Simulation summary

K3NaN4F2 [#8] by DFT-PBEsol (remark: without LO-TO splitting) => ω_max(Γ) 1900 cm^-1
BaSrNi4 [#71] by DFT-PBEsol => minimum optical phonon frequency ω_min at the Γ point (imaginary modes negative) 77.53 cm^-1